Simulation summary

When TaZr3C4 (#221) is calculated with r²SCAN, the magnetic moment is 0.00 μB/atom.
We ran r²SCAN on Pt2Sc5Sb (#140) and found that its magnetic moment is 0.00 μB/atom.
When Ni7SbAs2 (#139) is calculated with r²SCAN+rVV10, the magnetic moment is 0.00 μB/atom.
We ran r²SCAN on pyrite-type rhodium diselenide and found that its magnetic moment is 0.00 μB/atom.
We ran HSE on AlGa3O6 (#2) and found that its magnetic moment is 0.00 μB/atom.
When Pb7GeO16 (#71) is calculated with HSEsol, the magnetic moment is 0.00 μB/atom.
When PdGe2 (Pnnm) is calculated with r²SCAN, the magnetic moment is 0.00 μB/atom.
We ran r²SCAN on Ti5Ge2C3 (R-3m) and found that its magnetic moment is 0.00 μB/atom.
We ran r²SCAN+rVV10 on Nb2AgSe4 (#26) and found that its magnetic moment is 0.00 μB/atom.
When pyrochlore lanthanum hafnate (#227) is calculated with DFT-LDA, the magnetic moment is 0.00 μB/atom.
When Ni4NaP2 (#136) is calculated with r²SCAN, the magnetic moment is 0.00 μB/atom.
We ran r²SCAN+rVV10 on MnMg3Se4 (#215) and found that its magnetic moment is 0.00 μB/atom.
We ran r²SCAN on Ga4Ni2Er3 (#174) (remark: 4f moments left out) and found that its magnetic moment is 0.00 μB/atom.
When Ir3Si (I4/mcm) is calculated with r²SCAN, the magnetic moment is 0.00 μB/atom.
We ran r²SCAN on Ni12K2As7 (#174) and found that its magnetic moment is 0.00 μB/atom.
When HgNb2Te4 (P3m1) is calculated with r²SCAN+rVV10 (remark: the magnetic order is undecided), the magnetic moment is 0.00 μB/atom.